Calculated properties

With r2SCAN+rVV10, we obtain for a gain peak (mostly the symmetric C-H stretch of CH3 bonded to Si) in the infrared difference spectrum (after less before, reacting groups only, field normal to the surface, 20 cm-1 line width) of the step SiH3CH3(g) → SiH2CH3* + H* (at an adatom and the nearest rest atom (bare Si and bare Si)) on clean Si(111)-2×2 with adatoms (1.5 nm² cell) (remark: not checked against measurements; the product may have lower forms) an increase in IIR per cell, reported as one line of the same peak amplitude of 1.3 km/mol.